crystal, space group, system, functional, remark, result
rock-salt magnesia, -, "Ge_Mg center, μ_tot(q = +1) = 1 μB, μ_tot(q = 0) = 0 μB", HISS, one charge is never the lowest (negative U); such values missed their lab check, emission linewidth at 0 K for electron capture by the +1 charge state 0.84 eV; emission FWHM at 0 K for hole capture in charge state 0 0.75 eV
α-quartz silicon dioxide, -, "Tc_Si center, spin-polarized, total moment 3 μB at charge state -2 and 4 μB at charge state -3, not the lowest-energy structure but a metastable one at charge state -2", hybrid DFT (HSE06), an unsure charge correction; such values missed their lab check, emission FWHM at 0 K for hole capture in charge state -3 0.60 eV
rhombohedral LAO, R-3c, "Cr_Al center, μ_tot(q = +1) = 2 μB, μ_tot(q = 0) = 3 μB", DD-r²SCAN, such values missed their lab check, emission linewidth at 0 K for electron capture by the +1 charge state 0.59 eV
wurtzite AlN, P63mc, "P on N's site, net spin 1 μB at charge +3 and 0 μB at charge +2", HISS, the same atoms are lower as another defect; such values missed their lab check, emission linewidth at 0 K for electron capture by the +3 charge state 0.61 eV